Q: What does harmonic transition-state theory on r2SCAN+rVV10//rev-vdW-DF2 give for Si₃H₈(a) → SiH₃SiH₂(a) + SiH₃(a) on Si-terminated NbSi₂(10-12) with 3.9 adsorbed N(CH₃)₂ per nm² (1.53 nm² cell) (remark: the same calculation in rev-vdW-DF2 missed its lab check on clean surfaces' barriers; an adsorbed state may be short-lived; it may split as it lands; the surface itself rearranges; the layer rearranges into a higher form than its reference, and a lower one may exist; only an estimate, as no saddle converged)?
A: The log10 of the forward rate constant in s⁻¹ (200 °C) is 4.4, the log10 of the forward rate constant in s⁻¹ (300 °C) is 5.1 and the log10 of the forward rate constant in s⁻¹ (400 °C) is 5.6.

Q: What does r2SCAN+rVV10 give for the band of the Mo-F stretch of F bonded to Mo (one mode per cell) at the reacting site after the step MoF6 → MoF5* + F* on bare W(110) (1.1 nm² cell) (remark: not checked against measurements; the product may have lower forms)?
A: The infrared intensity (per cell, field normal to the surface) is 120 km/mol.

Task: estimate the LAK on r2SCAN geometries result for an O atom (bonded to 2 Ga and 1 Zn; 3.58 Å from the defect) at an O vacancy holding one H (charge +1; as H on metal; the missing O was bonded to 1 Ga and 2 Zn; nearest metals Ga at 1.7 Å, Zn at 1.9 Å, Zn at 3.3 Å, Zn at 3.3 Å and Ga at 3.3 Å) in amorphous gallium zinc oxide with an atomic Ga:Zn ratio of 1:2 (remark: such values missed their lab check; a learned potential made the glass).
Answer: quadrupole coupling C_Q of ¹⁷O 4.41 MHz

Q: What does r²SCAN give for an In atom (bonded to 6 O; 3.62 Å from the defect) at an O vacancy with one H 3.6 Å away (charge -1; as H on metal; the missing O was bonded to 3 In and 1 Ga; the metals nearest to the vacant site are Ga at 1.3 Å, In at 1.7 Å, In at 2.6 Å, In at 2.6 Å and In at 3.7 Å) in amorphous indium gallium oxide with an atomic In:Ga ratio of 3:1 (remark: such values missed their lab check, which had only other elements; a learned potential made the glass; metals trap two of the electrons, and in HSE06 such forms are almost never as stable as charge +1)?
A: The quadrupole coupling C_Q of ¹¹⁵In is -121 MHz and the field-gradient asymmetry η is 0.21.

Q: What does HSE06 on r2SCAN+rVV10 geometries give for an isolated slab with 6 metal-atom layers built from bulk ferroelectric Pca21 Hf₀.₅Zr₀.₅O₂ in the (010) orientation (polar axis c, Hf and Zr in alternate planes, with 2 HF taken up on each face per 27 Å² cell) (remark: not checked against measurements; the bare film is only metastable)?
A: The energy change from the bare film (per HF taken up, negative if favorable) is -2.211 eV.

Q: What does HISS give for O-deficient site (V_O) with added H close to the a-Al₂O₃/a-SiO₂ interface (2.1 Å into the amorphous Al2O3 from interface 1) (remark: one site in one model; the passivant doesn't stay bonded at the defect; an unsure charge correction; its depth differs with its charge; the same calculation in HSE06 missed its lab check)?
A: The transition level above valence band of amorphous Al2O3 (+3/+1) is 2.94 eV.

Task: estimate the optB88-vdW//rev-vdW-DF2 result for the surface step AlH₃(N(CH₃)₃)* → N(CH₃)₃* + AlH₃* on F-precovered Ru(0001) (11.8 F per nm²) (1.02 nm² cell) (remark: the same calculation in rev-vdW-DF2 missed its lab check on clean surfaces' barriers; only an estimate, as no saddle converged; the clean surface's value is doubtful).
Answer: energy of the transition state less that on the clean surface, both relative to the gas 1.20 eV

Task: estimate the rev-vdW-DF2//r2SCAN+rVV10 result for the reaction Ti(NMe2)4 → Ti(NMe2)3* + NMe2* (dissociative adsorption) on bare Ti(0001) (1.19 nm² cell) (remark: not checked against measurements; its electronic state is in doubt; r2SCAN+rVV10's magnetism here may be an artefact).
Answer: reaction energy (from the separated reactants to the product) -2.74 eV and reaction energy (from the separated reactants to the product, at the best site found) -3.09 eV